{"compound": "C dangling bond with three Si back-bonds and added OH near the SiO₂ interface on the polar faces of 4H-SiC", "system": "0.9 Å from the SiO₂/4H-SiC(0001̄) C-face interface (interface 2), on the 4H-SiC side", "method": "HISS", "remark": "one site in one model; shallow levels aren't counted; a lower structure may be missing; its depth differs with its charge", "q (stable for all EF in the 4H-SiC gap) [e]": 0.00}